First-principles data

## alpha-Al2O3 in R-3c, Cl on O's site next to N on O's site, charge +1, spin 1/2, about C1 symmetry, nucleus: Cl with 4 Al at 2.15 to 2.32 Å, part of the defect, 2.61 Å from the atom with the most spin
HSE06 results
remark: the isotropic part lacks core polarization; in a test radical the isotropic part was over 25% off the all-electron value
isotropic hyperfine parameter A_iso of chlorine-35: 35.2 MHz
A_aniso(³⁵Cl) (A∥ = A_iso + 2A_aniso): 10.4 MHz